Computed values

crystal & system & method & remark & added area-specific resistance vs. the undoped boundary [fΩ m²] & specific resistance [fΩ m²] & average electron reflection coefficient [%] & specific Landauer conductance (per unit area) [×10¹⁵ S/m²] \\
\hline
Ag at the Σ7(321)[-111] symmetric tilt GB in bcc Mo & substituting for Mo, 5.38 solute atoms per nm² & r2SCAN + Landauer transport & this method missed its lab check on pure metals' clean boundaries; the solute changed the boundary's structure; may not be converged & 0.246 & 1.01 & 54.7 & 0.5402 \\
Cu at the Σ9 (221)[1-10] symmetric tilt grain boundary in fcc Ir & substituting for Ir, 2.25 solute atoms per nm² & PBEsol + Landauer transport & the same calculation in r2SCAN missed its lab check on pure metals' clean boundaries; may not be converged & 0.038 & 0.648 & 56.2 & 0.8665 \\